Simulation summary

Ag2HgSe2SnTe2 (No. 5) by hybrid DFT (HSE06) -> theoretical smallest direct gap 0.386 eV
K2O (P42/mnm) by DFT (r2SCAN) -> theoretical smallest direct gap 0.974 eV
CdGeS4Tl2 (No. 121) by HSEsol -> theoretical smallest direct gap 1.476 eV, orientationally averaged effective hole mass (harmonic average) 0.707 m0
CuIrSnSe4 (Imma) by PBE0 -> theoretical smallest direct gap 1.615 eV
Ba2BiHgSb (No. 36), +1.5% biaxial strain in (001), no Poisson relaxation by hybrid DFT (HSE06) -> theoretical smallest direct gap 0.232 eV
Ga2InN5Sc2 (No. 2) by optB88-vdW -> theoretical smallest direct gap 1.855 eV
CaAg2SnSe4 (I-42m) by evGW0@r2SCAN -> theoretical smallest direct gap 1.639 eV
Cl6LaLi2Rb (No. 148) by hybrid DFT (HSE06) -> theoretical smallest direct gap 6.862 eV
α-quartz GeO2 (No. 152), uniaxial [0001] strain of -3%, laterally clamped by AM05 -> theoretical smallest direct gap 3.116 eV; vs observed: unstrained GeO2 (hexagonal, quartz type, P3121): band gap = 6.6 eV
C2Ca (No. 136) by DFT-PBEsol -> theoretical smallest direct gap 2.316 eV
Ge5NiPt4Ti5 (No. 160), under an applied pressure of 6 GPa by DFT (r2SCAN) -> theoretical smallest direct gap 1.361 eV
Cl5Cs2In (No. 123), uniaxial [100] strain of +1%, laterally clamped by DFT-PBEsol -> theoretical smallest direct gap 2.933 eV